Computed values

## Pt4InGa3Ge4 (P-43m)
r²SCAN results
density: 10.54 g/cm^3
average nearest-neighbor distance: 2.585 Å
length of lattice vector a: 6.034 Å
mean In-site bond distance (CN = 4): 2.699 Å

## LaFe$_2$SbAs (Cmcm)
PET-OMat-S (machine-learned potential) results
remark: without LO-TO splitting
highest optical phonon frequency at Γ: 292 cm-1

## ordered Mg$_{0.5}$Zn$_{0.5}$Te (Pmn2$_1$)
HISS results
computed band-gap energy: 3.03 eV

## Sc$_5$YN$_6$ (Pmmm)
LDA results
remark: doubtful: it includes the strain energy of another functional's geometry
ΔH$_f$: -2.25 eV atom⁻¹

## ordered Sn$_{0.125}$Ge$_{0.125}$Si$_{0.75}$ (Cm)
r²SCAN+SOC results
cell volume per atom: 22.1 Å^3/atom

## Ta3CrRu4 (Im-3m)
PBEsol results
ΔH$_f$: -0.21 eV atom⁻¹

## PtNiSi (P3m1)
r²SCAN results
density of states within about 0.2 eV of the Fermi energy: 0.364 states/eV per atom
ħω_p (directional average): 5.348 eV
free-carrier plasma energy in the ab plane: 5.475 eV
unscreened plasma frequency along c: 5.085 eV
ρ$_{0λ}$ averaged over transport directions: 11.84 10⁻¹⁶ Ω m²
basal-plane ρλ: 11.98 10⁻¹⁶ Ω m²

## TiSiC2 (R3m)
PET-OMAD-S (machine-learned potential) results
ΔH$_f$: -0.07 eV atom⁻¹

## CsSiSe$_3$ (P$\bar{1}$)
r²SCAN results
cell volume per atom: 33.7 Å^3/atom

## SrPbSSe (R3m)
r²SCAN results
electron effective mass: 0.26 m0

## Y$_2$Si (R$\bar{3}$m)
LAK results
cell volume per atom: 30.8 Å^3/atom

## Hf2SnTiO8 (Cmm2)
HSE06 results
ΔH$_f$: -2.99 eV atom⁻¹

## Ga$_3$PSb$_2$ (P3m1)
r²SCAN results
remark: without LO-TO splitting
highest optical phonon frequency at Γ: 355 cm-1

## MgCd4S2Te3 (R3m)
LDA results
cell volume per atom: 29.0 Å^3/atom

## Ag$_3$InSb$_2$ (I4/mmm)
TM results
cell volume per atom: 22.9 Å^3/atom

## LaYCN2O2 (P3m1)
SevenNet-l3i5 (machine-learned potential) results
G$_H$: 28.56 GPa
E$_{VRH}$: 78.84 GPa
C$_{11}$: 153.9 GPa
C$_{12}$: 77.98 GPa
C$_{13}$: 82.97 GPa
C$_{33}$: 199.4 GPa

## TiTaCo$_2$Ge$_2$ (P4mm)
r²SCAN results
ΔH$_f$: -0.44 eV atom⁻¹

## MgZn4Se3Te2 (R3m), -1% biaxial strain in the (0001) plane
r²SCAN+rVV10 results
computed band-gap energy: 1.09 eV

## AgBC$_4$P$_3$N (R3m)
PET-OMAD-S (machine-learned potential) results
remark: doubtful: the cell and its end members may not have kept one structure
energy relative to the composition-weighted average of AgBC$_4$N$_4$ and AgBC$_4$P$_4$ in their P$\bar{4}$3m forms: -22.11 meV atom⁻¹

## ordered Hg$_{0.2}$Zn$_{0.8}$S (I$\bar{4}$)
r²SCAN0 results
computed band-gap energy: 3.52 eV

## Hf2ReS3Te3 (#156)
LDA results
ΔH$_f$: -0.89 eV atom⁻¹

## Zn$_2$HfO$_4$ (Pbam)
LAK results
computed E$_g$ (direct): 3.521 eV

## Sc$_2$TiZn$_3$ (Cmmm)
PBEsol results
remark: without LO-TO splitting
highest optical phonon frequency at Γ: 257 cm-1

## Li$_3$Sc$_3$Ag$_3$Al$_2$Ga (Imm2), biaxial ε$_∥$ = -0.5%, (001) plane
r²SCAN+D3(BJ)-ATM results
remark: doubtful: so small a gap may close between the k-points
computed band-gap energy: 0.03 eV